First-principles data

polar Pca2₁ HfO$_2$ containing Ca on 6.25% of cation sites together with compensating O-site vacancies on 3.12% of O sites, (111) film at 0% biaxial strain, one quasi-random Hf30Ca2O62 cell by LDA (remark: not checked against measurements) -> tr(ε^S)/3 (static, relative) 20.9, clamped out-of-plane dielectric constant of the film (static) 21.4, mean high-frequency relative permittivity 5.02, static relative permittivity ε$_r$ along the long axis a at constant strain 18.8, strain-clamped static dielectric constant ε$_{bb}$ 22.0, static relative permittivity ε$_r$ along the polar c-axis at constant strain 21.8
an O vacancy with added NH near the interface of amorphous HfO2 on amorphous In2O3, 0.6 Å into the amorphous In2O3 from interface 1 by HSE06 (remark: one site in one model; this method missed its lab check) -> isotropic HFCC (17O) of the atom with the largest spin population, charge state +1 -48.9 MHz
near-interfacial H_i defect in the a-HfO$_2$/single-layer MoS$_2$ heterostructure, 4.3 Å into the amorphous HfO2 from interface 1, bonded to 1 Hf + 1 O at charge +1, bonded to 2 Hf at charge -1 by HSE06+D3(BJ) (remark: one site in one model; one charge is only metastable; this method missed its lab check; includes rebonding) -> vertical level above valence band of monolayer MoS2 (charge 0 to +1) 0.04 eV, Franck-Condon relaxation energy in charge state +1 after the vertical transition from 0 4.77 eV, configuration-coordinate difference ΔQ between the +1 and 0 charge states 6.4 amu^½ Å
pristine tetragonal SrTiO$_3$(001) with SrO termination, etch step CF4(g) → CF3 (on 1 O and 1 Sr) + F (on 4 Sr and 1 Ti) (CF4 breaking its C-F bond), 1.21 nm² cell by RPBE//r²SCAN+rVV10 (remark: not checked against measurements) -> pre-reaction adsorption energy, negative for a bound state 0.09 eV, ΔE$_{rxn}$ (separated reactants → product) -2.93 eV